DFT results

GGA-PBEsol predicts that the C(B) defect in rhombohedral B3Mo (space group No. 166) (1 in 24) has a N(E) within ~0.4 eV of E_F of 0.157 states/eV per atom. optB88-vdW predicts that orthorhombic AuNb2 (space group No. 69) has a N(E) within ~0.4 eV of E_F of 0.667 states/eV per atom. r²SCAN predicts that the Sn(Ga) defect in tetragonal CoGaNbRh (space group No. 119) (12.5% Sn) has a N(E) within ~0.4 eV of E_F of 0.578 states/eV per atom. r²SCAN predicts that the La(Ba) defect (next to 3 Ba, 12 Mg and 1 Sr) in trigonal ordered Ba0.75Sr0.25Mg2 (space group No. 156) (1 in 9) has a N(E) within ~0.4 eV of E_F of 0.772 states/eV per atom. GGA-PBEsol predicts that tetragonal EuGa4 (space group No. 139) (remark: doubtful) has a N(E) within ~0.4 eV of E_F of 0.794 states/eV per atom. optPBE-vdW gives the I(Te) defect in Th3P4-type La3Te4 (1 in 16) a N(E) within ~0.4 eV of E_F of 0.924 states/eV per atom. r²SCAN gives a neutral Si-on-Ge antisite (next to 4 Ge, 5 Pd and 1 Zr) in ZrPd3Ge3Si (space group Pm) (32-atom cell) a N(E) within ~0.4 eV of E_F of 0.453 states/eV per atom. AM05 gives tetragonal CoNi2Pd (space group No. 119) a N(E) within ~0.4 eV of E_F of 1.367 states/eV per atom, a spin polarization around the Fermi energy of -65.47 % and a max. atomic spin moment m_s of 1.817 Bohr magnetons.